{"formula": "CsRbAu6Se4", "sg": "No. 8", "xc": "SevenNet-l3i5 (machine-learned potential)", "Hill-averaged shear modulus G_H [GPa]": 9.52, "E_VRH [GPa]": 25.90, "polycrystalline Poisson's ratio ν (Hill average)": 0.360, "polycrystalline longitudinal elastic wave velocity v_l [km/s]": 2.211, "shear sound speed (polycrystalline) [km/s]": 1.035, "Debye temperature from elastic wave velocities [K]": 116.1}